Computed values

crystal & system & functional & remark & result \\
\hline
the reaction CH3CH2C(O)CHCHCCH* + O* → CH3CHC(O)CHCHCCH* + OH* on Mo(110) & - & RPBE//rev-vdW-DF2 & not checked against measurements & ΔE$_r$ (each adsorbed species calculated separately) 1.01 eV \\
decomposition of surface-bound CCHCHC(CH)CHC to surface-bound CCHCHC(C)CHC and hydrogen adatom on Rh(111) & - & r2SCAN+rVV10//rev-vdW-DF2 & not checked against measurements; the slab's lower magnetic state isn't used & ΔE$_r$ (each adsorbed species calculated separately) -0.17 eV \\
clean Ru(0001) surface & reaction RuO4 → RuO3* + O* at a full inhibitor layer of N,N-dimethylaniline (bound by PhNMe2 → C8H10N* + ½ H2; 1.9 per nm²), less one molecule per cell,, A = 1.57 nm² per cell & rev-vdW-DF2//r2SCAN+rVV10 & not checked against measurements; its electronic state is in doubt & E(adsorbed products) − E(separated reactants) -5.04 eV \\
CCHCHC(C)C* → CCHCHCC* + C* on Ir(211) & - & r2SCAN+rVV10//rev-vdW-DF2 & not checked against measurements & ΔE$_r$ (each adsorbed species calculated separately) -0.33 eV \\
bare W(110) & reaction [C2H5O]* + Mo(PhEt)2 → [C2H5O]Mo(PhEt)* + PhEt (Mo(PhEt)2 = bis(ethylbenzene)molybdenum) at a full inhibitor layer of ethanol (bound by EtOH → C2H5O* + ½ H2; 6.7 per nm²), less one molecule per cell,, 1.48 nm² cell & rev-vdW-DF2//r2SCAN+rVV10 & not checked against measurements; the reference layer relaxed to a lower form & reaction energy to the fully separated products, referenced to the separated reactants 2.66 eV \\
amorphous SiO$_2$ surface bearing 4.1 OH groups per nm² & reaction [C2H3O2]* + RuCp2 → C5H5* + [C2H3O2]Ru(C5H5) (RuCp2 = bis(cyclopentadienyl)ruthenium) at a full inhibitor layer of acetic acid (bound by AcOH + OH* → C2H3O2* + H2O; 3.4 per nm²), less one molecule per cell,, A = 1.45 nm² per cell & ωB97M-V//r2SCAN+rVV10 & not checked against measurements; one patch of a glass that a learned potential made; the slab has a lower form & E(adsorbed products) − E(separated reactants) 1.47 eV; reaction energy to the fully separated products, referenced to the separated reactants 3.00 eV \\
Si(111) with every top Si atom bearing a single Cl & etch step F(g) → F (on its neighbour Si), with the surface's Si-Si parted (the first reaction of F• near the Si-Si back bond of (*Si)2SiCl2; once the site has reacted with 1 Cl2), surface area of 1.15 nm² per cell & rev-vdW-DF2//r2SCAN+rVV10 & not checked against measurements; an adsorbed atom starts beneath the surface; includes the strain of a crowded layer & reaction energy with the separated reactants as the zero of energy -3.73 eV \\